Simulation summary

According to r²SCAN+rVV10, In2FeTeSe3 [P1, no. 1] has a Bader partial charge averaged over Fe sites of 0.90 e, a Bader partial charge averaged over In sites of 1.03 e, a Bader partial charge averaged over Te sites of -0.54 e and a Bader partial charge averaged over Se sites of -0.80 e. At the r²SCAN+rVV10 level, Y3Te2Se [C2/m, no. 12] shows a width of the photon-energy range with hyperbolic dispersion of 0.33 eV and a mean imaginary dielectric constant ε₂ due to interband transitions at wavelengths of 800 to 2500 nm of 26.